Computed values

crystal	symmetry	functional	remark	formation energy per atom [eV/atom]
Ti$_{3}$Al$_{2}$	R$\bar{3}$m	SCAN+rVV10	-	-0.36
TiWC	Pmn2$_{1}$	WC	doubtful: it includes the strain energy of another functional's geometry	-0.56
Y4AuZn	P4/mmm	r²SCAN	-	-0.42
wurtz-stannite AgCd$_{2}$GaSe$_{4}$	-	MACE-MPA-0+D3(BJ) (machine-learned potential)	-	-0.51
Ta$_{4}$VN$_{5}$	P$\bar{6}$m2	HSE06	-	-1.26
ScPt$_{2}$Ga	I4/mmm	PBEsol	-	-1.00
Ge$_{2}$N$_{2}$O	Cmc2$_{1}$	optB86b-vdW	-	-0.66
Co$_{2}$AsPO$_{8}$	P$\bar{1}$	r2SCAN+rVV10	-	-1.50